Calculations on trirutile WV$_{2}$O$_{6}$ with r²SCAN+U yield a calculated E$_{gap}$ of 0.98 eV.